DFT results

Task: estimate the r²SCAN result for ZrTi₂Co in Cmcm, orthorhombic.
Answer: total magnetic moment per atom 0.0 μB/atom

Task: estimate the GGA-PBEsol result for BaTaO₃ in Pm3̄m, cubic.
Answer: total magnetic moment per atom 0.0 μB/atom

Task: estimate the r2SCAN+rVV10 result for Bi2(SO4)3 in C2/c.
Answer: total magnetic moment per atom 0.0 μB/atom

Task: estimate the r²SCAN result for BaMnSc₂S₅ in Amm2, orthorhombic.
Answer: total magnetic moment per atom 0.0 μB/atom